Computed values

Task: estimate the rVV10 result for ordered Hf0.5Ti0.5Se3 (space group Pm) (lattice parameters set to HfTiS6 values).
Answer: DOS within ~0.2 eV of EF 0.213 states/eV per atom

Q: What does mBEEF give for intermetallic CaLa2Mg (space group P4/mmm)?
A: The DOS within ~0.2 eV of EF is 0.818 states/eV per atom and the mean carrier speed at the Fermi energy is 2.355 10⁵ m/s.

Q: What does DFT (r2SCAN) give for La3Ga2 (space group I4/mmm) (+3% biaxial strain in the (001) plane)?
A: The DOS within ~0.2 eV of EF is 1.231 states/eV per atom and the mean biaxial stress (tension positive) is 1.021 GPa.

Q: What does r²SCAN+D3(BJ) give for SiSe2F5 (space group C2/m)?
A: The DOS within ~0.2 eV of EF is 0.111 states/eV per atom.

Q: What does DFT (PBEsol) give for intermetallic ZrNbMoPd (space group F-43m)?
A: The DOS within ~0.2 eV of EF is 0.802 states/eV per atom, the mean carrier speed at the Fermi energy is 3.699 10⁵ m/s, the polycrystalline shear modulus in the Voigt-Reuss-Hill approximation is 65.79 GPa, the Hill-averaged Young's modulus is 177.0 GPa, the C11 is 264.2 GPa and the C12 is 153.7 GPa.

Task: estimate the DFT (r2SCAN) result for NbTi3Sb2P2 (space group P3m1) (+1.5% uniaxial deformation along [0001]).
Answer: DOS within ~0.2 eV of EF 0.419 states/eV per atom, strain-induced change in total energy 1.840 meV atom⁻¹ and uniaxial normal stress (compression negative) 2.118 GPa

Q: What does DFT (r2SCAN) give for L12 CrPd3 (space group Pm-3m) (remark: not the ground state)?
A: The DOS within ~0.2 eV of EF is 1.386 states/eV per atom, the mean carrier speed at the Fermi energy is 2.580 10⁵ m/s, the spin polarization around the Fermi energy is 53.86 % and the largest local spin magnetic moment μ_spin is 3.443 μB.

Q: What does DFT (r2SCAN) give for lithium copper silicide (LiCu2Si) (space group Fm-3m) (P = 5 GPa)?
A: The DOS within ~0.2 eV of EF is 0.208 states/eV per atom and the mean carrier speed at the Fermi energy is 11.20 10⁵ m/s.

Q: What does LDA+SOC give for intermetallic ZrZnCuIn (space group F-43m)?
A: The DOS within ~0.2 eV of EF is 0.351 states/eV per atom and the mean carrier speed at the Fermi energy is 4.628 10⁵ m/s.

Q: What does optB88-vdW give for MoSi2C3 (space group P3m1)?
A: The DOS within ~0.2 eV of EF is 0.253 states/eV per atom.

Q: What does WC give for intermetallic NbRu5 (space group P-62m)?
A: The DOS within ~0.2 eV of EF is 1.002 states/eV per atom.

Task: estimate the hybrid DFT (HSE06) result for hafnium copper carbide (Hf2CuC) (space group P63/mmc).
Answer: DOS within ~0.2 eV of EF 0.516 states/eV per atom

Q: What does optB88-vdW give for intermetallic Pd3Al2 (space group I4/mmm)?
A: The DOS within ~0.2 eV of EF is 0.317 states/eV per atom.

Task: estimate the MS-PBEl result for intermetallic Ni5Sn (space group Cmmm).
Answer: DOS within ~0.2 eV of EF 1.387 states/eV per atom

Q: What does HSE12+SOC give for Ni5InP (space group P4/mmm)?
A: The DOS within ~0.2 eV of EF is 0.130 states/eV per atom.

Q: What does GFN1-xTB (tight binding) give for GeSiC (space group P3m1) (P = 9 GPa)?
A: The DOS within ~0.2 eV of EF is 0.228 states/eV per atom.

Q: What does DFT-LDA give for intermetallic Nb5W3 (space group P4/mmm)?
A: The DOS within ~0.2 eV of EF is 0.797 states/eV per atom.

Task: estimate the WC result for intermetallic LaGa3Al (space group I4mm).
Answer: DOS within ~0.2 eV of EF 0.374 states/eV per atom

Q: What does OFR2 give for intermetallic TiPdNiGa (space group F-43m) (lattice parameters set to TiPdNiAl values)?
A: The DOS within ~0.2 eV of EF is 0.815 states/eV per atom, the mean carrier speed at the Fermi energy is 2.939 10⁵ m/s and the largest local spin magnetic moment μ_spin is 0.000 μB.

Task: estimate the DFT-LDA result for intermetallic HfZr2Cu (space group P4/mmm).
Answer: DOS within ~0.2 eV of EF 0.765 states/eV per atom, mean carrier speed at the Fermi energy 3.031 10⁵ m/s, polycrystalline shear modulus in the Voigt-Reuss-Hill approximation 49.83 GPa, Hill-averaged Young's modulus 131.9 GPa, C11 195.2 GPa and C12 71.94 GPa

Q: What does DFT (PBEsol) give for scandium telluride (Sc3Te) (space group Cmcm)?
A: The DOS within ~0.2 eV of EF is 1.173 states/eV per atom, the polycrystalline shear modulus in the Voigt-Reuss-Hill approximation is 38.43 GPa, the Hill-averaged Young's modulus is 97.62 GPa, the polycrystalline Poisson's ratio ν (Hill average) is 0.270, the longitudinal acoustic velocity (polycrystalline average) is 5.057 km s⁻¹ and the isotropic aggregate VS is 2.839 km s⁻¹.

Task: estimate the DFT-LDA result for Mo2N (dimolybdenum nitride) (space group P63/mmc).
Answer: DOS within ~0.2 eV of EF 0.837 states/eV per atom

Q: What does WC give for TaIr2Ga (space group I4/mmm)?
A: The DOS within ~0.2 eV of EF is 0.289 states/eV per atom and the mean carrier speed at the Fermi energy is 3.968 10⁵ m/s.

Q: What does DFT (r2SCAN) give for nickel gallium germanide (Ni3Ga2Ge) (space group P-3m1)?
A: The DOS within ~0.2 eV of EF is 0.331 states/eV per atom, the direction-averaged Drude plasma frequency is 6.238 eV, the Drude ħω_p (ab-plane component) is 6.448 eV, the ρ × λ (directional average) is 9.563 10⁻¹⁶ Ω m², the basal-plane ρλ is 8.989 10⁻¹⁶ Ω m² and the out-of-plane (c-axis) ρλ product is 10.96 10⁻¹⁶ Ω m².